Computed values

With DD-RSH-CAM, we obtain for the H_i defect in Nb3SBr7 (P3m1, #156) a transition level above valence band (+1/0) of 1.02 eV, a transition level below conduction band (+1/0) of 1.01 eV, a transition level above valence band (0/-1) of 1.64 eV and a transition level below conduction band (0/-1) of 0.39 eV.
With DFT (r2SCAN), we obtain for a vacancy of S next to a vacancy of S in 2H-MoS2 (P63/mmc) a transition level above valence band (0/-1) of 0.58 eV.
With hybrid DFT (HSE06), we obtain for MgAl2S4 (R-3m, #166) a theoretical layer band gap of 3.06 eV.
Calculations on a random alloy of Cr0.5Co0.5Si (P213, #198) with DFT (r2SCAN) yield a mean sizes of spin moments in atomic spheres (Cr) of 1.29 μB and a mean sizes of spin moments in atomic spheres (Co) of 0.49 μB.
Calculations on Tl3ScS3 (P21/m) with r2SCAN+rVV10 yield an energy above hull of 0.0 meV/atom, a cohesive energy of 4.03 eV/atom, a density of 6.85 g/cm³ and a formation energy with spin-orbit coupling of -1.052 eV/atom.
With r2SCAN+rVV10, we obtain for the (20-1) surface of TiGeTe6 (C2/m) (ending in Te over Te and Te) a tensile surface stress averaged over directions of 0.1 N/m.
With DFT (r2SCAN), we obtain for the (001) surface of BaPtAuAl5 (Imm2) (ending in BaAl over 2 Al and Pt and, on the other side, ending in 2 Al over Au) a mean surface energy of 1.06 J/m² and a mean tensile surface stress averaged over directions of 0.1 N/m.
Calculations on the Co_Mg defect in Ba2MgAs2 (Cmc21, #36) with r2SCAN+rVV10 with HSE06 band edges yield an emission width at 300 K (hole capture at charge -1) of 0.28 eV.
With DFT (r2SCAN), we obtain for Ni2Fe3Sn(PO4)6 (R3, #146) a volume of 12.0 Å³/atom.
Calculations on a (10-10)-oriented surface of Zr3AlC2 MAX phase (terminated by half a plane of ZrAl over ZrC) with DFT (r2SCAN) yield a work function of 3.70 eV.
With r2SCAN+rVV10 with HSE06 band edges, we obtain for the Sb_Se defect in Sb2Se3 (C2/m, #12) (atomic position 4i: 0.47, 0, 0.71) a transition level above valence band (0/-1) of 0.00 eV and a transition level below conduction band (0/-1) of 0.83 eV.
Calculations on O vacancy in Sr6ScAl(BO3)6 (R-3) (site 18f at 0.01 0.26 0.19, in the growth that favours it most) with r2SCAN with HSE06 band edges yield a formation energy with Fermi level in mid gap of 1.38 eV.
Calculations on MnTeS4 (P2/m, #10) with r2SCAN+rVV10 yield a theoretical layer band gap of 0.12 eV, a theoretical layer least direct gap of 0.32 eV and a theoretical layer band gap with spin-orbit coupling of 0.11 eV.
With hybrid DFT (HSE06), we obtain for AcMgGeBr (R-3m, #166) a theoretical layer band gap of 1.46 eV.
With hybrid DFT (HSE06), we obtain for a (100)-oriented surface of Sr3Ge2As4 (P21/c, #14) (terminated by Sr (out of SrGe) over half a plane of As, Ge, 2 Sr, Ge (out of SrGe) and As, from the bulk band edges) an electron affinity of 0.74 eV.
Calculations on a (101)-oriented surface of BeZnSn2As4 (I-42m, #121) (terminated by half a plane of Zn over As) with DFT (r2SCAN) yield a theoretical gap at face of 0.35 eV.
Calculations on a (001)-oriented surface of Ba2CaF6 (Immm, #71) (terminated by Ba over 2 F, from the bulk band edges) with hybrid DFT (HSE06) yield an electron affinity of -1.23 eV.
Calculations on the Hg_Zn defect in ordered Hg0.5Zn0.5Te (P-4m2, #115) (optimal growth conditions for forming the defect) with r2SCAN+rVV10 with HSE06 band edges yield a formation energy with Fermi level in mid gap of 0.00 eV.
Calculations on Mg on Zn's site in MgZnSeS (R3m) (in the growth that favours it most) with r2SCAN with HSE06 band edges yield a formation energy with Fermi level at valence band top (charge 0) of 0.03 eV.
Calculations on the H_i defect in ordered ZnSe0.5S0.5 (P3m1, #156) (optimal growth conditions for forming the defect) with r2SCAN with HSE06 band edges yield a formation energy with Fermi level in mid gap of 2.06 eV.
With DFT (r2SCAN), we obtain for a (010)-oriented surface of Er2Ru3Ge5 (Ibam, #72) (terminated by Ge over Ru) a work function of 4.28 eV.
Calculations on the N_i-Cl_C associate in 4H-SiC with hybrid DFT (HSE06) (remark: Cl_C–N_i(+2) is lower with its parts further apart) yield a transition level above valence band (+2/0) of 1.32 eV and a transition level below conduction band (+2/0) of 1.82 eV.
Calculations on the (103) surface of NdScSb (I4/mmm) (ending in half a plane of Sc over Sb) with r2SCAN+rVV10 (remark: 4f moments left out) yield a moment within spheres of topmost atoms (Sc) of 0.50 μB.
With hybrid DFT (HSE06), we obtain for the (100) surface of monoclinic SiP2O7 (P21/c) (ending in 2 O over O and O, from the bulk band edges) an electron affinity of 2.02 eV.